{"compound": "Ba2Zn2PAsO(010) slab", "space_group": "Cm, #8", "system": "4.0 Å thick", "method": "GAM", "electron affinity χ [eV]": 2.63}
{"compound": "cobalt nickel sulfide (CoNi5S8)", "space_group": "I-4m2, #119", "system": "neutral Ni vacancy defect (4-fold site), relative to the pure elements, supercell of 28 atoms", "method": "vdW-DF2", "remark": "doubtful: it includes the strain energy of another functional's geometry", "E_form [eV]": 1.26}